At the PET-OMat-S (machine-learned potential) level, the (110) Co1 Hf1 Sc1 Zn1 surface (P4mm) (9.0 Å film) shows a surface energy per unit area of 1.36 J/m2.
According to r2SCAN, a neutral Ag-on-Se antisite (site 1 of 2) in RbAg3Se2 (C2/m) (36-atom cell) has a mean radial displacement of the defect's first coordination shell (positive outward) of 0.153 Å and a largest host-atom relaxation distance of 0.671 Å.
At the r2SCAN level, the (110) surface of FePt2Au (P4/mmm) (5.9 Å film) shows a magnetic moment of 1.04 μ_B/atom.
According to HSE12+SOC, the (100) Ca1 Cu1 Ge2 Pt1 surface (I-4m2) (6.3 Å film) has a vacuum work function of 3.93 eV.